Within DFT-PBEsol, PtAl6Ge2 (space group P-62m) is found to have an atomic volume of 16.7 A^3/atom. Ga4PSb3 (space group P3m1) (on the lattice of In4PSb3) was studied in PET-OMat-S (machine-learned potential) (remark: without LO-TO splitting), where its highest phonon wavenumber at q = 0 (without LO–TO splitting) equals 254 cm⁻¹. As measured, Y2Si2O7 (γ, P21/c) has a bulk modulus of 112 GPa (ceramic). Within PET-OMAD-S (machine-learned potential), beta-Y2Si2O7 (space group C2/m) is found to have a bulk modulus B of 141 GPa. Within DFT-r2SCAN, CaAl2C2 (space group P-3m1) is found to have a calculated lowest direct band-gap energy E_dir of 2.229 eV.